Computed values

ReWS2Se2, two-dimensional crystal, in the NbWS2Se2 lattice by GGA-PBEsol -> magnetization M 0.03 Bohr magnetons per atom
GaP (R-3m), (0001) plane strained biaxially by -1.5% by GW (G₀W₀@PBE) -> calculated E_gap 1.10 eV; vs expt.: unstrained GaP (zinc blende, F-43m): band gap = 2.26 eV (indirect)